According to r2SCAN, Co on CdTe(110) has an interfacial energy per unit area (γ_int) of 1.65 J/m².
According to r²SCAN+rVV10, R-3m Bi2Te3(0001) on Amm2 BaTiO3(010) has a work of separation (WoS) of 0.33 J/m², a shortest distance across the interface of 3.21 Å and an interfacial dipole energy of 0.19 eV.
According to HSE06 + spin-orbit coupling, GaN/In0.125Al0.875N on GaN(10−10) has a ΔEc (In0.125Al0.875N relative to GaN) of 0.519 eV, a calculated band gap of GaN of 3.222 eV and a calculated band gap of In0.125Al0.875N of 4.139 eV.
At the r²SCAN+rVV10 with HSE06 band edges level, rhombohedral Bi2Se3(0001) grown on tetragonal InPS4(100) shows a ΔEv (Bi2Se3 relative to InPS4) of 1.52 eV.
At the r²SCAN+rVV10 level, orthorhombic RuP2(010) on cubic CaO(100) shows a work of separation (WoS) of 0.48 J/m², a shortest distance across the interface of 3.11 Å and an interfacial dipole energy of 0.90 eV.
At the r²SCAN+rVV10 level, rhombohedral PrAlO3(10-14) on cubic TmNiSb(110) shows a work of separation (WoS) of 1.13 J/m², a shortest distance across the interface of 1.95 Å and an interfacial dipole energy of -0.44 eV.
According to r2SCAN, PtGa2 on InAlP2(110) has an interfacial energy per unit area (γ_int) of 0.76 J/m².
According to r2SCAN, α-FeSi2 on Si(001), with segregated Zn has an interfacial energy per unit area (γ_int) of 1.20 J/m².
At the r²SCAN+rVV10 level, rhombohedral PtCoO2(01-12) on hexagonal MoP(10-11) shows a work of separation (WoS) of 2.78 J/m², a shortest distance across the interface of 2.06 Å and a junction contact potential of 0.53 eV.
At the r²SCAN+rVV10 level, C2/m NbTe2(20-1) on Fm-3m Al(111) shows a work of separation (WoS) of 0.67 J/m², a shortest distance across the interface of 2.87 Å and a junction contact potential of 0.92 eV.
According to r²SCAN+rVV10, rhombohedral InGaZnO4(11-20) on orthorhombic GeSe(100) has a work of separation (WoS) of 0.67 J/m², a shortest distance across the interface of 1.93 Å and an interfacial dipole energy of -0.18 eV.
At the r²SCAN+rVV10 with HSE06 band edges level, TiO2(101) (rutile structure) with an Ag(001) overlayer shows an n-type Schottky barrier of 0.41 eV. In the lab, Ag on TiO2 shows a Schottky barrier for electrons of 0.9 eV (approximate, junction annealed in air at 250 C, I-V).
According to r²SCAN with HSE06 band edges, NiSi2 on GaN(000-1) (remark: this method failed its lab check) has an n-type Schottky barrier of -0.09 eV and a p-type Schottky barrier of 3.24 eV.
At the r²SCAN with hybrid band edges level, amorphous Ta0.6Zr0.4O2.3 on GaN (remark: a learned potential made the glass; this method failed a lab check: barrier for electrons) shows a conduction band offset (barrier for electrons) of 1.299 eV.
According to r²SCAN+rVV10 with HSE06 band edges, monolayer Mo0.75W0.25S2 stacked on monolayer GaSe (remark: this method failed a lab check: barrier for holes) has a ΔEv (GaSe relative to Mo0.75W0.25S2) of -0.185 eV.
At the r2SCAN level, Mn on amorphous Al2O3 (remark: a learned potential made the glass) shows a vacuum WF of the gate electrode with the dielectric removed of 4.251 eV and a W_sep (unrelaxed) of 2.231 J/m².
At the r²SCAN+rVV10 with dielectric-dependent hybrid r²SCAN band edges level, tetragonal AgAlSe2(110) grown on tetragonal CdGeAs2(110), coincidence cell 3 (remark: this method missed its lab check) shows a ΔEv (AgAlSe2 relative to CdGeAs2) of -1.28 eV and a ΔEc (AgAlSe2 relative to CdGeAs2) of 1.05 eV.
According to r²SCAN+rVV10, P-4m2 InGaP2(100) [zincblende (110)] on P-4m2 AlInP2(112) [zincblende (110)], fit 4 (remark: not checked against measurements) has a ΔEv (InGaP2 relative to AlInP2) of 0.27 eV and a ΔEc (InGaP2 relative to AlInP2) of -0.15 eV.
At the r²SCAN+rVV10 with HSE06 band edges level, P21/m Bi2In4S9(101) on R-3m RbDyS2(0001) (remark: 4f levels left out) shows a ΔEv (Bi2In4S9 relative to RbDyS2) of -0.94 eV and a ΔEc (Bi2In4S9 relative to RbDyS2) of -1.78 eV.
At the r²SCAN+rVV10 level, P-62m SrP(10-10) on Pmc21 ScAlN2(010) [wurtzite (10-10)] shows a work of separation (WoS) of 1.69 J/m², a shortest distance across the interface of 2.55 Å and an interfacial dipole energy of 0.21 eV.
According to r²SCAN+rVV10 with dielectric-dependent hybrid r²SCAN band edges, tetragonal CuAlS2(110) grown on cubic CuCl(110) (remark: this method missed its lab check) has a ΔEv (CuAlS2 relative to CuCl) of 0.15 eV and a ΔEc (CuAlS2 relative to CuCl) of 0.54 eV.
According to r²SCAN with HSE06 band edges, an AlTa/a-Al2O3 stack (remark: a learned potential made the glass; doubtful) has a p-type Schottky barrier of 4.594 eV.
At the r²SCAN with HSE06 band edges level, Er5Si3 on a Si(111) substrate, with Ga segregated at the interface (remark: this method failed its lab check; 4f levels left out) shows an n-type Schottky barrier of 0.22 eV and a p-type Schottky barrier of 0.90 eV.
According to r2SCAN, Ca5Si3 on a Si(001) substrate has an interfacial energy per unit area (γ_int) of 0.27 J/m².